First-principles data

rhombohedral GaNiRu2Y4 (R-3m, no. 166), same cell size and shape as Sc4Ru2NiGa by DFT-r2SCAN => density of states within about 0.2 eV of the Fermi level 0.526 states/eV per atom
cubic CoRu7 (Fm-3m, no. 225), (001)-plane biaxial strain: -0.8% by PET-OMat-S (machine-learned potential) => energy relative to the unstrained cell 2.312 meV/atom, mean in-plane stress, positive in tension -3.493 GPa
pyrite-type lead dioxide, +1.5% axial strain in the [001] direction by TM => theoretical band gap 0.00 eV [lab value: unstrained PbO2 (β, P42/mnm): optical gap 1.7 eV]
orthorhombic Sc2YSi4 (Immm, no. 71) by PET-OMat-S (machine-learned potential) => energy of formation -0.74 eV per atom
cubic SnLa (Pm-3m, no. 221) by MACE-MPA-0 (machine-learned potential) (remark: doubtful: the cell is unstable against strain in DFT) => elastic constant C11 9.68 GPa, elastic constant C12 50.60 GPa, elastic constant C44 -1.00 GPa
elpasolite cesium sodium indium chloride by DFT-HSE06 (remark: doubtful) => hole mass (harmonic mean over directions) 1.743 m_e
tetragonal TaPb2O4 (I4/mmm, no. 139) by TM => volume 15.2 Å³ per atom
LiCrS2 (C2/m), at 1.5 GPa by AM05 => largest spin moment on one atom 2.637 μB [lab value: LiCrS2 (P-3m1) at ambient pressure: ordered moment 2.26 μB (for Cr, powder neutron diffraction)]
Pb2FeTaO6 (P4/mmm), -2.4% biaxial strain in the (110) plane by OFR2 (remark: not the ground state) => reflectance at 589 nm 23.07 %, refractive index at 589 nm 2.829, extinction coefficient at 589 nm 0.221, refractive index at 193 nm 1.998, extinction coefficient at 193 nm 1.883
ZrHf4Se10, isolated sheet by GW (G0W0 from PBEsol) => theoretical band gap 1.76 eV
4H-zinc sulfide (P63mc, no. 186), +5.4% [0001]/[1-100] shear strain by DFT-HSE06 => mean distance to the nearest neighbour 2.340 Å, shortest distance from S to its first shell of neighbours 2.337 Å, longest distance from S to its first shell of neighbours 2.364 Å
Ba4MnCuSi6 (Fmm2) by DFT-HSE06 (remark: not the ground state) => theoretical band gap 0.00 eV
orthorhombic IrFe5 (Amm2, no. 38), +0.75% [100]/[001] shear strain by HSEsol => theoretical band gap 0.00 eV
triclinic Zn4Si3GeO12 (P-1, no. 2), pressurized to 5 GPa by DSH => theoretical smallest direct gap 6.751 eV
rhombohedral ZnPd2RuSc4 (R-3m, no. 166) by DFT-r2SCAN => volume 17.6 Å³ per atom
orthorhombic GaInLi2Se2Te2 (Fmm2, no. 42) by DFT-PBEsol => volume 27.2 Å³ per atom